formula, space group, case, method, remark, "lowest principal value of the elastic dipole (positive if it expands the crystal) (charge -3, Fermi level at the valence band top) [eV]", "middle principal value of the elastic dipole (positive if it expands the crystal) (charge -3, Fermi level at the valence band top) [eV]", "highest principal value of the elastic dipole (positive if it expands the crystal) (charge -3, Fermi level at the valence band top) [eV]"
monoclinic HfO2, P21/c, "C on O's site next to In on Hf's site, in its lowest form at each charge", r²SCAN, the pair may not be bound; not checked against measurements, 12.2, 16.1, 28.8